Computed values

Al3Ge in Pm-3m; vdW-DF2; softest optical mode frequency at q = 0 (negative if unstable) -60.00 1/cm
InMnSn in P4/nmm, no. 129; PBEsol; softest optical mode frequency at q = 0 (negative if unstable) 67.16 1/cm
SrAg2GaSi in C2, no. 5; r²SCAN; electronic DOS in a window of about ±0.4 eV centered on the Fermi energy 0.369 states/eV per atom; highest zone-center phonon frequency of the computed cell 250.7 1/cm
BiTe3 in P4/mmm, no. 123; r²SCAN (remark: without LO-TO splitting); maximum zone-center phonon frequency (no LO-TO splitting) 140 1/cm
BaHfV2O8 in P-3m1, no. 164, +2% biaxial (10-10) strain at constant perpendicular cell length; PBEsol; calculated minimum direct band gap 3.084 eV
CsRbSn2O3 in R-3m, -1.6% biaxial strain in the (10-10) plane; HSE06; calculated minimum direct band gap 1.751 eV; strain energy 2.224 meV per atom; mean in-plane stress (negative in compression) -0.898 GPa
Sr4In6O12Te in I-43m; HSE06; softest optical mode frequency at q = 0 (negative if unstable) 42.82 1/cm
HgPbSSe in P63mc, no. 186; LDA (remark: without LO-TO splitting); maximum zone-center phonon frequency (no LO-TO splitting) 230 1/cm